First-principles data

Compound; Symmetry; Functional; Result
monoclinic Pb₂Sn₃S₈; C2/m; r2SCAN+rVV10 shifted to the HSE06 gap; "long-wavelength refractive index 2.79; optical permittivity ε_opt 7.78; n(589 nm) 3.21; long-wavelength Δn 0.125; birefringence Δn at 589 nm 0.199; direct absorption onset at α = 1 μm⁻¹ 1.94 eV"
monoclinic LaY₃S₆; P2₁/m; r2SCAN shifted to the HSE06 gap; "long-wavelength refractive index 2.47; optical permittivity ε_opt 6.09; n(589 nm) 2.63; long-wavelength Δn 0.023; birefringence Δn at 589 nm 0.029; direct absorption onset at α = 1 μm⁻¹ 2.62 eV"
Rb3VO3S; P21/m; r2SCAN shifted to the HSE06 gap; "long-wavelength refractive index 1.81; optical permittivity ε_opt 3.28; n(589 nm) 1.86; long-wavelength Δn 0.072; birefringence Δn at 589 nm 0.101; Abbe number 22"
Ba2SiSe4; Pnma; r2SCAN+rVV10 shifted to the HSE06 gap; "long-wavelength refractive index 2.36; optical permittivity ε_opt 5.59; n(589 nm) 2.49; long-wavelength Δn 0.057; birefringence Δn at 589 nm 0.078; Abbe number 14"
triclinic LiSrP₃O₉; P-1; r2SCAN shifted to the HSE06 gap; "long-wavelength refractive index 1.59; optical permittivity ε_opt 2.53; n(589 nm) 1.60; long-wavelength Δn 0.030; birefringence Δn at 589 nm 0.031; Abbe number 84"
M'-type YbTaO₄; -; r2SCAN shifted to the HSE06 gap; "long-wavelength refractive index 1.95; optical permittivity ε_opt 3.79; n(589 nm) 1.97; long-wavelength Δn 0.086; birefringence Δn at 589 nm 0.090; Abbe number 60"
C28H20N2; P-1; r2SCAN+rVV10 shifted to the HSE06 gap; "long-wavelength refractive index 2.04; optical permittivity ε_opt 4.16; n(589 nm) 2.47; long-wavelength Δn 0.661; birefringence Δn at 589 nm 1.498; direct absorption onset at α = 1 μm⁻¹ 2.29 eV"
hexagonal Cs₂K₃AuP₂; P6₃/mmc; r2SCAN+rVV10 shifted to the HSE06 gap; "long-wavelength refractive index 2.51; optical permittivity ε_opt 6.32; n(589 nm) 2.64; long-wavelength Δn 0.671; birefringence Δn at 589 nm 0.582; direct absorption onset at α = 1 μm⁻¹ 1.52 eV"